Computed values

At the AM05 level, quartz-type germanium(IV) oxide (remark: doubtful: it includes the strain energy of another functional's geometry) shows a structural energy difference relative to the P6222 form of -59.89 meV per atom.

According to PBEsol+SOC, WSi2 in Fm-3m (remark: doubtful: it includes the strain energy of another functional's geometry) has a structural energy difference relative to the P6222 form of 832.8 meV per atom.

According to PBEsol, rutile tin(IV) oxide has a structural energy difference relative to the P6222 form of -483.2 meV per atom.

At the PET-OMat-S (machine-learned potential) level, titanium(IV) oxide (TiO2) in P3221 shows a structural energy difference relative to the P6222 form of 0.00 meV per atom.

According to PBE, alpha-quartz-type carbon dioxide (remark: doubtful: it includes the strain energy of another functional's geometry) has a structural energy difference relative to the P6222 form of -158.6 meV per atom.